Calculated properties

Q: What does r2SCAN with a full core hole give for an O atom (neighbours Ga at 1.85 Å (which has 4 O), Ga at 1.89 Å (4 O), In at 2.09 Å (5 O)) in amorphous InGaZnO4 generated with a cooling rate of 270 K/ps (defect-free, quenched sample 6, 1 eV broadening, energy scale calibrated to ZnO's measured peak) (remark: such values missed their lab check; a learned potential made the glass)?
A: The X-ray absorption onset E_onset at the O K edge (0.25 Mb criterion) is 532.45 eV, the absorption-weighted mean photon energy ⟨E⟩ at the O K edge from 528 to 548 eV is 538.85 eV, the O K-edge XAS peak position (1st of 3 peaks) is 534.6 eV, the E_peak (O K-edge XAS, 2nd of 3 peaks) is 542.2 eV and the E_peak (O K-edge absorption, peak 3 of 3) is 544.0 eV.

Task: estimate the r²SCAN result for Al substituting for Hf neighboring Y substituting for Zr (Al_{Hf}–Y_{Zr}) in ordered Hf0.5Zr0.5O2 (Pc) (polar orthorhombic phase, Hf and Zr in alternate (001) planes, charge -2).
Answer: Bader partial charge q on one oxygen atom lying 1.1 Å from the defect center -1.45 e, Bader partial charge q on one oxygen atom lying 1.8 Å from the defect center -1.41 e, Bader partial charge q on one oxygen atom lying 2.4 Å from the defect center -1.33 e, Bader partial charge q on one oxygen atom lying 2.7 Å from the defect center -1.35 e, Bader partial charge q on one oxygen atom lying 2.8 Å from the defect center -1.41 e and Bader partial charge q on one oxygen atom lying 3.0 Å from the defect center -1.41 e

Task: estimate the HSE result for O interstitial near the amorphous La2O3/amorphous SiO2 interface (1.8 Å into the amorphous La2O3 from interface 1, bonded to 4 La at charge +2, bonded to 4 La at charge -2) (remark: one site in one model; a metastable level; the defect moves or rebonds away from this site; not converged with the cell's size; its depth differs with its charge; this method missed its lab check; includes rebonding).
Answer: mass-weighted structural difference between the equilibrium geometries in charge states +2 and +1 5.7 amu^½ Å

Task: estimate the HISS result for an Al vacancy (V_{Al}) in theta-aluminium oxide (on the Al site with 4 O neighbours at a mean 1.77 Å, net spin 2 μB at charge -1 and 1 μB at charge -2, in a metastable form at charge -1) (remark: such values missed their lab check).
Answer: PL FWHM (0 K, electron capture, initial charge -1) 0.82 eV

Q: What does r2SCAN with HSE06 band edges give for Au substituting for La (Au_{La}) in rhombohedral lanthanum aluminum oxide (remark: spin-orbit coupling matters here, and is left out; less sure for a partly filled d or f shell; r2SCAN misplaces the host's 4f levels; a charge may not be stable; an unsure finite-size correction; the host's gap may be too narrow)?
A: The E(3-/4-) - E_VBM is 5.21 eV and the E_CBM - E(3-/4-) is 0.11 eV.

Task: estimate the HSE06 on r2SCAN geometries result for an In atom (bonded to 4 O; to 5 O without the defect; 2.12 Å from the defect) at an O vacancy (charge 0; the missing O was bonded to 3 In and 1 Zn; nearest metals Zn at 1.5 Å, In at 2.1 Å, In at 2.1 Å, In at 2.6 Å and In at 3.5 Å) in amorphous In-Ga-Zn oxide (In:Ga:Zn = 2:1:1) (remark: such values missed their lab check, which had only other elements; a learned potential made the glass; it may ionize in a larger cell).
Answer: ¹¹⁵In quadrupolar coupling constant C_Q 244 MHz

Task: estimate the PBEsol + non-self-consistent spin-orbit coupling on rescaled r2SCAN geometries result for a free-standing 0.65 nm thick (11-20) film of molybdenum monophosphide (P-6m2) (4 atomic layers, with 5.6 Cl atoms/nm² adsorbed in an ordered layer on the top face, 300 K, current along [0001]) (remark: not checked against measurements; functionals differ widely on its moments; the adsorbed atoms are so close that they probably repel and overlap).
Answer: ballistic conductance per width G/W at -0.2 eV relative to the Fermi level 4.10 G₀/nm, ballistic conductance per width G/W at -0.1 eV relative to the Fermi level 4.42 G₀/nm, ballistic conductance per width G/W at +0.1 eV relative to the Fermi level 4.42 G₀/nm and ballistic conductance per width G/W at +0.2 eV relative to the Fermi level 5.15 G₀/nm

Q: What does r2SCAN+rVV10 give for the etch step (*Si)2(*SiCl)Si• + Cl2(g) → (*Si)2(*SiCl)SiCl + Cl(g) (the dangling bond taking Cl from Cl2) on Si(100)(2×1) with two Cl atoms per dimer (one on each Si) (1.18 nm² cell)?
A: The zero-point vibrational energy (ZPVE) correction to the barrier height from the adsorbed state is -0.02 eV.

Q: What does r2SCAN+rVV10 give for one nickel atom adsorbed on a 1T-phase PtSe2 monolayer (unreacted with the surface) (remark: this method missed its lab check)?
A: The energy required to remove the adatom from the surface to vacuum as a free atom is 2.71 eV.

Task: estimate the r²SCAN result for Be on Ga's site next to Ca on Ga's site in wurtzite GaN (P63mc) (net spin 1 μB at charge +1 and 0 μB at charge 0) (remark: one charge would lose its carrier to a band; this method missed its lab check).
Answer: E(+/0) - E_VBM -0.07 eV and E_CBM - E(+/0) 2.44 eV

Task: estimate the CCSD(T)//ωB97X-D3(BJ) result for gaseous S(OEt)2 (name: diethoxosulfur) (remark: not checked against measurements; spin-contaminated).
Answer: vertical photodetachment energy of the anion 2.42 eV

Task: estimate the DD-PBE0 on r2SCAN+rVV10 geometries result for the perovskite phase of PbTiO3 ((111) film at -2% biaxial strain, space group P1) (remark: not checked against measurements; functionals give different space groups; one mode may be slightly unstable).
Answer: calculated band gap Eg 2.9 eV